DFT results

monoclinic Ga$_{2}$O$_{3}$, Ca atom occupying a Ga lattice site next to a Ti atom occupying a Ga lattice site (Ca$_{\mathrm{Ga}}$–Ti$_{\mathrm{Ga}}$), charge 0, on the Ga site with 6 O at 1.94 to 2.07 Å, atom: Ti with 6 O at 1.81 to 2.11 Å, part of the defect
functional: PBEsol ΔSCF on r2SCAN geometries
remark: such values missed their lab check, which had only other elements; less sure, as charge may have moved towards the hole
Ti 2p core-level binding energy shift relative to substitutional Ti on the Ga site in charge state +1: -0.54 eV

aqueous oxidation of the Si-Si bond of SiH3-SiH3 (a cluster model of silicon) by H2O2 with H3O⁺, 3 extra explicit H2O, preassociated etchant at 1 mol/L, concerted oxidation
functional: PBE0-D3(BJ)/SMD//B3LYP-D4
remark: this method missed its lab check; the change with temperature is unreliable; another saddle is lower in this method
log₁₀(k$_{TST}$/s⁻¹) per bond (80 °C, [preassociated etchant] = 1 M): -6.7

MgO, Mn atom occupying a Mg lattice site (Mn$_{\mathrm{Mg}}$), charge 0, spin 5/2, about Oh symmetry, nucleus: Mg with 6 O at 2.06 to 2.11 Å, 4.22 Å from the atom with the most spin, mean of 6 alike
functional: DD-PBE0 on HSE06 geometries
remark: the isotropic part lacks core polarization
isotropic part of the ²⁵Mg hyperfine tensor: -0.36 MHz
²⁵Mg axial hyperfine parameter b (A∥ = a + 2b): -0.09 MHz

cubic TiC [#225], Be atom occupying a Ti lattice site (Be$_{\mathrm{Ti}}$)
functional: r²SCAN
remark: not checked against measurements
Be impurity formation energy, referenced to bulk Be and bulk Ti: 5.33 eV

orthorhombic Si$_{2}$CN$_{4}$ [#41], Cu atom occupying a C lattice site (Cu$_{\mathrm{C}}$)
functional: HSE
shortest Cu–N separation, defect charge -3: 1.86 Å
Cu displacement from the ideal lattice site, charge state -3: 0.80 Å

rutile GeO$_{2}$ [#136], Ga atom occupying a Ge lattice site next to a N atom occupying an O lattice site (Ga$_{\mathrm{Ge}}$–N$_{\mathrm{O}}$), q = +4, point group C1
functional: r²SCAN
average N–O bond length over 2 bonds to the defect N: 1.268 Å
total magnetic moment (spin contribution): 0 μ_B

unsupported orthorhombic TiO$_{2}$(110) film (α-PbO$_{2}$ type, Pbcn, 4 cation layers), indexed in a 4.5 × 5.5 × 4.9 Å basis, double-sided H$_{2}$O adsorption, 3 per side per 35 Å² cell
functional: one-shot HSE06 on r2SCAN+rVV10 orbitals and geometries
remark: not checked against measurements; some molecules are loosely bound and turn easily; sensitive to the arrangement of H; one-shot gaps come out too wide in this compound; the k-mesh can miss a band edge
bulk-referenced EA on the higher-vacuum-level side of the slab: 3.32 eV
depth of the bulk conduction band minimum below vacuum on the lower-vacuum-level side: 2.91 eV

initially bare a-HfO$_{2}$ with 15.1 HF adsorbed per nm², periodic surface cell, 1.20 nm² in area
functional: HSE06//r2SCAN+rVV10
remark: a rebuilt layer, which a real surface needn't reach; one patch of a glass that a learned potential made
vacuum potential energy step change from the unmodified surface, relative to the deep-slab potential: 0.20 eV